Calculated properties

A Mo atom (bonded to 2 O and 2 Cl, and to 2 O of the surface) of intact adsorbed MoO2Cl2 on Ta₂O₅ (amorphous, 4.7 surface OH per nm²) (coverage 0.79 per nm²) was studied in r²SCAN ΔSCF on r²SCAN+rVV10 geometries (remark: not checked against measurements; one small patch, and a learned potential made the glass; the surface is metastable, as it has a lower form; less sure, as electrons probably drifted into a level that the hole pulls down; less sure for a transition metal in a compound), where its core-level Mo 3d5/2 binding-energy shift (relative to Mo bonded to 2 O and 2 Cl in gaseous MoO2Cl2) equals -2.15 eV and its final-state (screening) part of the Mo 3d5/2 shift (relative to Mo bonded to 2 O and 2 Cl in gaseous MoO2Cl2) equals -1.81 eV.
Within PBEsol ΔSCF on r²SCAN+rVV10 geometries, a Mo atom (bonded to 6 C, and to 2 Cu of the surface) of intact adsorbed Mo(CO)6 on pristine Cu₂O (111) facet (coverage 0.81 per nm²) (remark: not checked against measurements; another termination may be more stable; the surface is metastable, as it has a lower form; partly dissociated, with a bond stretched by over 18%; includes a rearrangement of the slab; a bond of the surface opens; less sure, as electrons probably drifted into a level that the hole pulls down; less sure for a transition metal in a compound) is found to have a core-level Mo 3d5/2 binding-energy shift (relative to Mo bonded to 6 C in gaseous hexacarbonylmolybdenum) of -1.05 eV.
A Mo atom (in ClMoO2; bonded to 2 O and Cl, and to Co of the surface) of the adsorbed product of the step MoO2Cl2 → MoO2Cl* + Cl* on pristine Co(0001) (coverage 1.19 per nm²) was studied in r²SCAN ΔSCF on r²SCAN+rVV10 geometries (remark: not checked against measurements; the product may have lower forms; less sure for a transition metal in a compound), where its core-level Mo 3d5/2 binding-energy shift (relative to Mo bonded to 2 O and 2 Cl in gaseous MoO2Cl2, after adding the adsorbate-free surface's work function) equals -5.32 eV, its initial-state part of the Mo 3d5/2 shift (relative to Mo bonded to 2 O and 2 Cl in gaseous MoO2Cl2, after adding the adsorbate-free surface's work function) equals -1.30 eV and its final-state (screening) part of the Mo 3d5/2 shift (relative to Mo bonded to 2 O and 2 Cl in gaseous MoO2Cl2, after adding the adsorbate-free surface's work function) equals -4.02 eV.